Simulation summary

## Mo2N5Rb3 (R-3c, rhombohedral), NSP calculation
HSE06 results
calculated band gap: 2.23 eV

## Ba6HgMn4O15 (R32)
r2SCAN+U results
calculated direct band gap: 2.65 eV

## SeTeZn2 (P-4m2, tetragonal)
HSE06 results
calculated band gap: 1.99 eV
experimental value: ZnSe0.5Te0.5 (alloy, F-43m): band gap = 2.3 eV

## MgScZn2 (211) surface (Fm-3m, cubic)
r²SCAN results
workfunction: 3.70 eV

## Bi3LiMnNa (P4/nmm, tetragonal)
r2SCAN+rVV10 results
density: 7.46 g/cm3
energy above the convex hull of competing phases: 72 meV/atom
cohesive energy: 2.54 eV/atom
electronic density of states at the Fermi level N(EF): 0.54 per eV per atom

## In5AsSe6 (C2), bands: hse06, direction: fastest, kelvin: 300, field: 20, length: 50
ensemble Monte Carlo (on r2SCAN's valleys corrected by HSE06) results
maximum of the electron velocity–field curve: 1.50 10⁷ cm/s
applied field needed to bring electrons to 90% of their highest drift velocity: 18 kV/cm
field strength at which the electron drift velocity vd peaks: 23 kV/cm
relative decrease in electron velocity between the peak-velocity field and twice that field: 34 %
v_drift (electrons, F = 20 kV/cm): 1.46 10⁷ cm/s
average electron energy at 20 kV/cm: 0.234 eV

## K2Ba4Sn7Sb2O24 (P-1), temperature: 300
Boltzmann equation in r2SCAN results
κl,avg (300 K, phonon BTE, r2SCAN): 3.52 W/m-K
minimum over directions of the r2SCAN lattice thermal conductivity (LTC) at 300 K: 1.79 W/m-K
κph anisotropy (most conductive over least conductive direction) at T = 300 K in r2SCAN: 2.9
mean phonon Γ/ω (r2SCAN, 300 K): 1.9 %
Wigner coherence term as a fraction of the total lattice thermal conductivity at 300 K (r2SCAN, Boltzmann transport): 9.20 %

## Ti3Ni20P6 (Fm-3m)
PBEsol results
shear modulus G: 52 GPa
Young's modulus E: 143 GPa

## Os3O8 (Cmmm)
r2SCAN+rVV10 results
remark: the magnetic order is undecided
maximum local magnetic moment: 0.23 μB
magnetisation μ0M: 0.00 T
abs((N_↑ − N_↓)/(N_↑ + N_↓)) at EF: 0.00 %
energetic preference for ferromagnetism over the lowest-lying alternative ordering: -3 meV per magnetic atom

## Al2Ga3KP6Sn (R3m, rhombohedral)
HSE06 results
calculated direct band gap: 1.13 eV
density: 3.45 g/cm3
energy above the convex hull of competing phases: 47 meV/atom

## Au3TaTe4 (P-43m, cubic), temperature: 300
Boltzmann equation in r2SCAN+rVV10 results
κl,avg (300 K, phonon BTE, r2SCAN): 1.82 W/m-K
minimum over directions of the lattice thermal conductivity κl at 300 K from r2SCAN Boltzmann transport: 1.82 W/m-K
highest-to-lowest directional ratio of lattice thermal conductivity κl at 300 K obtained by solving the BTE with r2SCAN force constants: 1.00
average phonon linewidth-to-frequency ratio at 300 K from the Boltzmann transport equation with r2SCAN: 3.01 %
Wigner coherence term as a fraction of the total lattice thermal conductivity at 300 K (r2SCAN, Boltzmann transport): 2.67 %

## Al19N18Sc (P3m1, trigonal)
r²SCAN results
mean atomic volume: 11.0 Å3/atom